First-principles data

[PBEsol on rescaled r2SCAN geometries] cubic Mo (Im3̄m), Ru_Mo-H_i pair, 108-atom host supercell (remark: not checked against measurements): E_bind for the most energetically favourable geometry found (positive if bound) = 0.126 eV